DFT results

Q: What does DFT (PBEsol) give for the magnesium zinc germanide MgZn2Ge3 [Cmmm]?
A: The incompressibility is 69 GPa.

Task: estimate the PET-OMat-S (machine-learned potential) result for hcp Co (sheared by +1.5% between the [1-100] and [0001] axes) (remark: without LO-TO splitting).
Answer: highest phonon wavenumber at q = 0 (without LO–TO splitting) 265 cm-1

Q: What does MACE-MPA-0 (machine-learned potential) give for W [Pm-3n] (+1.2% isotropic strain within the (110) plane) (remark: without LO-TO splitting)?
A: The highest phonon wavenumber at q = 0 (without LO–TO splitting) is 181 cm-1.

Q: What does MACE-MPA-0 (machine-learned potential) give for HfTaGa intermetallic [Ima2] (remark: without LO-TO splitting)?
A: The highest phonon wavenumber at q = 0 (without LO–TO splitting) is 197 cm-1.

Task: estimate the r²SCAN+SOC result for CaMgAg4Se8 [I-4].
Answer: volume per atom 23.5 Å³/atom

Task: estimate the r²SCAN+D3(BJ)-ATM result for AgCd2AlTe4 [I-42m] (at 4.5 GPa).
Answer: average electronic part of the relative permittivity 7.516 and directionally averaged long-wavelength refractive index 2.742

Q: What does HSE06 hybrid DFT give for TiCoIrAl intermetallic [Pmmm] (lattice fixed to that of TiCoNiAl)?
A: The calculated Eg is 0.00 eV.

Task: estimate the SevenNet-0 (machine-learned potential) result for Sc2ZrPdPt2 [C2/c] (-1% biaxial strain in the (001) plane).
Answer: frequency of the lowest Γ-point optical mode (negative values denote imaginary frequencies) -45.77 cm-1

Task: estimate the rVV10 result for GeO [Imm2].
Answer: calculated Eg 2.06 eV

Q: What does r²SCAN+D3(BJ) give for WReS3Te [P3m1] (sheared by +3.38% between the [0001] and [1-100] axes) (remark: without LO-TO splitting)?
A: The highest phonon wavenumber at q = 0 (without LO–TO splitting) is 433 cm-1.

Q: What does r2SCAN meta-GGA give for the magnesium scandium niobium oxide Mg2ScNbO6 [R3]?
A: The volume per atom is 11.0 Å³/atom.

Task: estimate the rVV10 result for SbAsS3 [Pmn21].
Answer: direction-averaged hole mass mh (harmonic mean) 2.283 m0

Q: What does DFT (PBEsol) give for the cesium rubidium silver fluoride CsRb2AgF4 [Imm2] (remark: doubtful: the cell and its end members may not have kept one structure)?
A: The formation energy referenced to the Immm phases of Cs3AgF4 and Rb3AgF4 is 10.64 meV atom⁻¹.

Task: estimate the HSEsol result for Cd4Co intermetallic [I4/m].
Answer: volume per atom 18.0 Å³/atom

In experiments on CoNi (Fm-3m), the saturation moment per atom is 1.2 μB (extrapolated to 0 K and infinite field, magnetic induction).
Q: What does HISS give for CoNi intermetallic [Pm-3m]?
A: The net spin moment is 1.35 Bohr magnetons per atom.

Task: estimate the GAM result for the hafnium cobalt nickel silicide HfCoNiSi2 [I-4m2].
Answer: c13 174.4 GPa, c33 355.2 GPa, c44 157.6 GPa, max. atomic spin moment ms 0.462 μ_B, Poisson's ratio (Voigt–Reuss–Hill average) 0.269 and vL (polycrystal) 6.351 km s⁻¹

Task: estimate the WC result for LiAg2SbS4 [I-4].
Answer: calculated direct band gap 0.736 eV

Q: What does HSE06 hybrid DFT give for CsCd4P2As [P4/mmm] (remark: doubtful)?
A: The electron band mass is 0.12 m0.

Q: What does WC give for Zr2MnB4 [Immm]?
A: The electronic density of states near the Fermi level (within about 0.4 eV) is 0.510 states/eV per atom, the spin polarization near the Fermi level is 11.49 % and the max. atomic spin moment ms is 2.349 μ_B.

Q: What does optB88-vdW give for Pb4SeS2Te [Cmmm] (remark: doubtful: it includes the strain energy of another functional's geometry)?
A: The E_f is -0.57 eV/atom.

Task: estimate the DFT (PBEsol) result for In4PAs2Sb [I-42m].
Answer: E_f -0.16 eV/atom

Task: estimate the SevenNet-0 (machine-learned potential) result for the barium iridium germanide BaIrGe [P4/nmm] (-3% isotropic strain within the (001) plane) (remark: without LO-TO splitting).
Answer: highest phonon wavenumber at q = 0 (without LO–TO splitting) 235 cm-1

Task: estimate the PET-OMat-S (machine-learned potential) result for the calcium magnesium carbide CaMgC3 [Pmn21].
Answer: volume per atom 14.8 Å³/atom

Task: estimate the r2SCAN meta-GGA result for CaBi intermetallic [P63/mmc] (+1.6% biaxial strain in (0001), no Poisson relaxation).
Answer: average nearest-neighbor distance ⟨dNN⟩ 3.325 Å, d_min(Ca–first shell) 3.325 Å and longest Ca–neighbour distance in the first coordination sphere 3.325 Å